Interstitial Zn in BN (F-43m) (neutral) was studied in PBEsol (remark: from a small supercell, whose images affect the defect strongly), where its on-site IFC of Zn (softest axis) equals 24.6 eV/Å², its Zn self-force constant in the principal direction of intermediate stiffness equals 30.8 eV/Å² and its Zn self-force constant along the stiffest principal axis equals 33.6 eV/Å².

Zn on Si's site in beta-Si3N4 (P63/m) (neutral, 2 unpaired electrons) was studied in r²SCAN (remark: the force constants are rough; sensitive to a small gap between the defect's levels), where its on-site IFC of Zn (softest axis) equals 10.4 eV/Å², its Zn self-force constant in the principal direction of intermediate stiffness equals 15.6 eV/Å² and its Zn self-force constant along the stiffest principal axis equals 20.9 eV/Å².